r2SCAN+rVV10 predicts that tetragonal Cs2CaCdBi2 intermetallic [P-4m2] has a calculated band gap of 0.60 eV.
r2SCAN predicts that MnPdPtZn [I-4m2] has a highest spin moment in any atom-centred sphere of 4.05 μB.
r2SCAN+rVV10 predicts that monoclinic KRhBr4 (potassium rhodium bromide) [C2/c] has a valence-band separation E_v1 − E_v2 of 0.00 eV.
r2SCAN gives monoclinic MgZr3P4 (magnesium zirconium phosphide) [P2/c] an interband ε_2 at 0.5 eV of 39, an interband ε_2 at 0.75 eV of 34, an interband ε_2 at 1 eV of 14, an interband ε_2 at 1.25 eV of 9.7, an interband ε_2 at 1.5 eV of 10 and an interband ε_2 at 2 eV of 12.